{"compound": "amorphous Al4Ca", "system": "melt-quenched", "method": "DFT (PBEsol)", "remark": "a learned potential made the glass", "mass density ρ [g cm⁻³]": 2.38, "volume change from the I4/mmm crystal with as many atoms (uncertain by 0.5 points or more) [%]": -0.5}
{"compound": "N-doped monoclinic Hf0.5Zr0.5O2 (P21/c) with N on 6.25% of anion sites and charge-compensating vacancies on 3.12% of O sites", "system": "stress-free, one quasi-random Hf16Zr16O58N4 cell", "method": "r2SCAN+rVV10", "theoretical density [g cm⁻³]": 7.882, "effective polar phonon wavenumber [1/cm]": 354}
{"compound": "solid Ti(C14H24N)(C7H7) (C14H24N has SMILES Cc1c(C(C)(C)C)[n-]c(C(C)(C)C)c1C, C7H7 has SMILES C1=CC=C[CH-]C=C1)", "system": "molecular crystal, space group P212121, 4 formula units per primitive cell, hypothetical packing copied from the Zr analogue", "method": "rev-vdW-DF2", "crystal density [g cm⁻³]": 1.258, "shortest lattice parameter [Å]": 9.477, "median(a, b, c) [Å]": 13.779, "max(a, b, c) [Å]": 13.958}
{"compound": "a-Ru80P20", "system": "melt-quenched", "method": "DFT (PBEsol)", "remark": "a learned potential made the glass", "mass density ρ [g cm⁻³]": 10.8}
{"compound": "CoAl", "space_group": "Pm-3m", "system": "randomly placed Co vacancies, 11.8 per 100 lattice sites, or 24% of the Co sites", "method": "DFT (PBEsol)", "calculated density [g cm⁻³]": 5.41, "volumetric strain with respect to the ideal crystal with an equal number of sites (error bar of at least 0.5 percentage points) [%]": -1.5}
{"compound": "Pca2₁ Hf0.5Zr0.5O2 with an uncompensated oxygen-vacancy concentration of 1.56% of the O sublattice", "system": "(001) film at 0% biaxial strain, one quasi-random Hf16Zr16O63 cell", "method": "r2SCAN+rVV10", "theoretical density [g cm⁻³]": 8.264, "effective polar phonon wavenumber [1/cm]": 312}
{"compound": "t-phase Hf0.5Zr0.5O2 (P42/nmc) doped with 6.25% Ta (cation-site basis) and 3.12% N (anion-site basis)", "system": "stress-free, one quasi-random Hf15Zr15Ta2O62N2 cell", "method": "r2SCAN+rVV10", "theoretical density [g cm⁻³]": 8.432}
{"compound": "wurtzite AlN with Mg on 25% of the cation sites and W on 8.33% of the cation sites", "system": "stress-free, one quasi-random Al32Mg12W4N48 cell", "method": "r2SCAN+rVV10", "theoretical density [g cm⁻³]": 3.954, "effective polar phonon frequency perpendicular to the c axis [1/cm]": 584, "effective polar phonon frequency along c [1/cm]": 528}